Computed values

When a (0001)-oriented Ni₃AuBi₈ surface (R3̄, rhombohedral) (7.5 Å film) is calculated with r²SCAN (remark: doubtful: the cells may differ in a second way, such as a distortion that only some of them made, so their differences needn't come from the stated change), the surface energy is 0.72 J/m2.

When a Cr_Zr (q = 0) center (site 1 of 4) in Zr₇CrN₈ (R3̄m, rhombohedral) (48-atom cell) is calculated with HSE, the M_tot per cell is 9.202 Bohr magnetons and the maximum site-projected spin moment is 2.558 Bohr magnetons.

When a V_C (q = 0) center (site 1 of 2) in Hf₅C₃Sn₂ (P1̄, triclinic) (30-atom cell, from the pure elements) is calculated with WC (remark: doubtful: it includes the strain energy of another functional's geometry), the formation energy is 3.51 eV.

When Zn substituting for Ni in ScNi4Au (F-43m) (6.25% Zn) is calculated with r²SCAN, the electronic DOS in a window of about ±0.4 eV centered on the Fermi energy is 0.895 states/eV per atom.

When NdTeCl (P4/nmm) is calculated with r²SCAN, the maximum site-projected spin moment is 2.789 Bohr magnetons.

When a (001)-oriented slab of Fe₂Pd₆Ag (about 8 Å thick (on the ordered crystal's own axes), with Ni for the outermost Fe) is calculated with GGA-PBEsol, the computed bandgap is 0.00 eV.

When a (110)-oriented slab of YScAgCu (about 10 Å thick, with La for the outermost Y) is calculated with LDA, the computed bandgap is 0.00 eV.

We ran HSE on a N_O center (site 2 of 5) in La₂BiO₅ (C2, monoclinic) (1 in 20) and found that its computed widest band gap in the vicinity of the Fermi level is 1.761 eV, its computed E_LUMO − E_HOMO is 1.761 eV, its M_tot per cell is 1 Bohr magnetons and its maximum site-projected spin moment is 0.772 Bohr magnetons.